{"formula": "O_i in a-In-Zn-O (In:Zn = 1:1)", "case": "at a site where it rests at charge 0 as a peroxide ion, with O bonded to Zn at 2.04 Å, In at 2.21 Å, Zn at 2.27 Å, and O bonded to Zn at 2.07 Å, In at 2.17 Å, Zn at 2.28 Å, Fermi level at the conduction band minimum, against ½O2", "xc": "DFT (r2SCAN)", "remark": "a learned potential made the glass; not checked against measurements, and a related check on crystals missed; one site in one model; in a larger cell the conduction band may take its electrons", "formation energy at charge -2 [eV]": -0.24}
{"formula": "gas-phase reaction Ti(OiPr)4 + SiH4 → TiH(OiPr)3 + SiH3(OiPr)", "xc": "ωB97M-V//PBE0-D3(BJ)", "remark": "not checked against measurements", "ΔrH(298 K) [kJ/mol]": 63.0, "Gibbs free energy of reaction at 298 K and 1 bar [kJ/mol]": 44, "Gibbs free energy of reaction at 500 K and 1 bar [kJ/mol]": 31, "Gibbs free energy of reaction at 700 K and 1 bar [kJ/mol]": 16}